Calculated properties

AlBN2 [Cm, monoclinic], neutral N monovacancy (site 3 of 4), under -0.5% of biaxial strain in the (001) plane (on the ordered crystal's own axes), 32-atom cell
functional: DFT-PBE
maximum displacement of a host atom from its unrelaxed position: 0.616 angstrom

Mg2Cd2Se3Te [Pmm2, orthorhombic], neutral O at an interstitial site, 32-atom cell
functional: DFT-r2SCAN
maximum displacement of a host atom from its unrelaxed position: 0.855 angstrom

theta-TaN [P-6m2], neutral O interstitial, 36-atom cell
functional: DFT-PBE
maximum displacement of a host atom from its unrelaxed position: 0.159 angstrom

NiAl7 [C2/m, monoclinic], neutral N at an interstitial site, 32-atom cell
functional: DFT-PBEsol
maximum displacement of a host atom from its unrelaxed position: 0.089 angstrom

Sb2SSeI2 [Pmn21, orthorhombic], neutral H at an interstitial site, 24-atom cell
functional: PBE+D3(BJ)
maximum displacement of a host atom from its unrelaxed position: 0.284 angstrom

ScGa2N3 [P3m1], neutral Li interstitial, 48-atom cell
functional: DFT (LDA)
maximum displacement of a host atom from its unrelaxed position: 0.109 angstrom

ScPb2NbO6 [Amm2, orthorhombic], neutral O monovacancy (next to 1 Nb), 30-atom cell
functional: DFT (LDA)
maximum displacement of a host atom from its unrelaxed position: 0.747 angstrom

Cs5RbCl6 [P-3m1, trigonal], neutral H at an interstitial site, 36-atom cell
functional: DFT-PBEsol
maximum displacement of a host atom from its unrelaxed position: 0.053 angstrom